Computed values

GGA-PBEsol gives Sc2In in P6_3/mmc, #194 (-0.5% biaxial strain in the (11-20) plane) a volume of 22.2 Å³ per atom.